DFT results

Compound	Space group	System	Functional	Remark	Result
MgZrN₂	R3̄m, rhombohedral	free carriers (electrons)	r2SCAN + spin-orbit coupling	-	largest ratio of power factor to scattering time at 300 K 11 ×10¹⁰ W/(m K² s); largest ratio of power factor to scattering time at 600 K 30 ×10¹⁰ W/(m K² s); largest ratio of power factor to scattering time at 900 K 53 ×10¹⁰ W/(m K² s)
InSbS	C2/m, monoclinic	free carriers (electrons)	HSE06 + spin-orbit coupling	-	largest ratio of power factor to scattering time at 300 K 9.6 ×10¹⁰ W/(m K² s); largest ratio of power factor to scattering time at 600 K 30 ×10¹⁰ W/(m K² s); largest ratio of power factor to scattering time at 900 K 52 ×10¹⁰ W/(m K² s)
Cd₂Sn₂Sb₃As	C2, monoclinic	free carriers (electrons)	r2SCAN + spin-orbit coupling	The undoped crystal's own electrons and holes change the coefficient by 10 μV/K or more up to 10¹⁸ per cm³ at 300 K, up to 10¹⁸ at 600 K and up to 10¹⁹ at 900 K, and the second set's often at heavier doping and lower temperature too. Those values hang on the gap, and on giving electrons and holes the same relaxation time. r2SCAN usually makes a gap too narrow. HSE06 gives these bands a gap of 0.04 eV	(S²σ/τ)_max at T = 600 K subject to abs(S) ≥ 100 μV/K 21 ×10¹⁰ W/(m K² s)
CaPd(BO₃)₂	R3̄, rhombohedral	hole carriers	HSE06 + spin-orbit coupling	-	largest ratio of power factor to scattering time at 300 K 37 ×10¹⁰ W/(m K² s); largest ratio of power factor to scattering time at 600 K 56 ×10¹⁰ W/(m K² s); largest ratio of power factor to scattering time at 900 K 63 ×10¹⁰ W/(m K² s)
Sn₃As₂S₆	P3̄, trigonal	hole carriers	r2SCAN + spin-orbit coupling	The undoped crystal's own electrons and holes change the coefficient by 10 μV/K or more up to 10¹⁸ per cm³ at 600 K and up to 10¹⁹ at 900 K, and the second set's often at heavier doping and lower temperature too. Those values hang on the gap, and on giving electrons and holes the same relaxation time. r2SCAN usually makes a gap too narrow. HSE06 gives these bands a gap of 0.76 eV	largest ratio of power factor to scattering time at 300 K 2.0 ×10¹⁰ W/(m K² s); largest ratio of power factor to scattering time at 600 K 5.5 ×10¹⁰ W/(m K² s); largest ratio of power factor to scattering time at 900 K 9.9 ×10¹⁰ W/(m K² s)
tungstic oxide	P2₁/c, monoclinic	hole carriers	HSE06 + spin-orbit coupling	-	largest ratio of power factor to scattering time at 300 K 18 ×10¹⁰ W/(m K² s); largest ratio of power factor to scattering time at 600 K 45 ×10¹⁰ W/(m K² s); largest ratio of power factor to scattering time at 900 K 64 ×10¹⁰ W/(m K² s)
2H-MoSe2	P63/mmc	electrons	r2SCAN + spin-orbit coupling	The undoped crystal's own electrons and holes change the coefficient by 10 μV/K or more up to 10¹⁸ per cm³ at 900 K, and the second set's often at heavier doping and lower temperature too. Those values hang on the gap, and on giving electrons and holes the same relaxation time. r2SCAN usually makes a gap too narrow. HSE06 gives these bands a gap of 1.37 eV	largest ratio of power factor to scattering time at 300 K 25 ×10¹⁰ W/(m K² s); largest ratio of power factor to scattering time at 600 K 66 ×10¹⁰ W/(m K² s); largest ratio of power factor to scattering time at 900 K 94 ×10¹⁰ W/(m K² s)
YBi(PO₄)₂	I4̄m2, tetragonal	free carriers (electrons)	r2SCAN + spin-orbit coupling	-	(S²σ/τ)_max at T = 300 K subject to abs(S) ≥ 100 μV/K 11 ×10¹⁰ W/(m K² s)
Mg₂ScNbO₆	R3, rhombohedral	hole carriers	HSE06 + spin-orbit coupling	-	largest ratio of power factor to scattering time at 300 K 16 ×10¹⁰ W/(m K² s); largest ratio of power factor to scattering time at 600 K 28 ×10¹⁰ W/(m K² s); largest ratio of power factor to scattering time at 900 K 29 ×10¹⁰ W/(m K² s)
praseodymium pentaphosphide	P2₁/m, monoclinic	free carriers (electrons)	HSE	-	(S²σ/τ)_max at T = 600 K subject to abs(S) ≥ 100 μV/K 9.4 ×10¹⁰ W/(m K² s)
Zn₂Sn₃O₈	C2/m, monoclinic	hole carriers	r2SCAN + spin-orbit coupling	-	largest ratio of power factor to scattering time at 300 K 18 ×10¹⁰ W/(m K² s); largest ratio of power factor to scattering time at 600 K 34 ×10¹⁰ W/(m K² s); largest ratio of power factor to scattering time at 900 K 39 ×10¹⁰ W/(m K² s)
La₂AlN₃	C2/c, monoclinic	free carriers (electrons)	r2SCAN + spin-orbit coupling	-	largest ratio of power factor to scattering time at 300 K 8.7 ×10¹⁰ W/(m K² s); largest ratio of power factor to scattering time at 600 K 25 ×10¹⁰ W/(m K² s); largest ratio of power factor to scattering time at 900 K 40 ×10¹⁰ W/(m K² s)
K₃(B₁₂H₁₂)Br	R3̄m, rhombohedral	hole carriers	r2SCAN + spin-orbit coupling	-	largest ratio of power factor to scattering time at 300 K 9.8 ×10¹⁰ W/(m K² s); largest ratio of power factor to scattering time at 600 K 9.8 ×10¹⁰ W/(m K² s); largest ratio of power factor to scattering time at 900 K 8.9 ×10¹⁰ W/(m K² s)
gold monosulfide	C2/m, monoclinic	free carriers (electrons)	r2SCAN + spin-orbit coupling	The undoped crystal's own electrons and holes change the coefficient by 10 μV/K or more up to 10¹⁸ per cm³ at 600 K and up to 10¹⁹ at 900 K, and the second set's often at heavier doping and lower temperature too. Those values hang on the gap, and on giving electrons and holes the same relaxation time. r2SCAN usually makes a gap too narrow. HSE06 gives these bands a gap of 1.00 eV	largest ratio of power factor to scattering time at 300 K 12 ×10¹⁰ W/(m K² s); largest ratio of power factor to scattering time at 600 K 28 ×10¹⁰ W/(m K² s); largest ratio of power factor to scattering time at 900 K 47 ×10¹⁰ W/(m K² s)
monoclinic ruthenium tetraphosphide	-	free carriers (electrons)	r2SCAN + spin-orbit coupling	The undoped crystal's own electrons and holes change the coefficient by 10 μV/K or more up to 10¹⁹ per cm³ at 900 K, and the second set's often at heavier doping and lower temperature too. Those values hang on the gap, and on giving electrons and holes the same relaxation time. r2SCAN usually makes a gap too narrow. HSE06 gives these bands a gap of 1.49 eV	largest ratio of power factor to scattering time at 300 K 33 ×10¹⁰ W/(m K² s); largest ratio of power factor to scattering time at 600 K 71 ×10¹⁰ W/(m K² s); largest ratio of power factor to scattering time at 900 K 93 ×10¹⁰ W/(m K² s)
Ca₃Al₃NbSi₂O₁₄	P321, trigonal	free carriers (electrons)	r2SCAN + spin-orbit coupling	-	largest ratio of power factor to scattering time at 300 K 14 ×10¹⁰ W/(m K² s); largest ratio of power factor to scattering time at 600 K 15 ×10¹⁰ W/(m K² s); largest ratio of power factor to scattering time at 900 K 13 ×10¹⁰ W/(m K² s)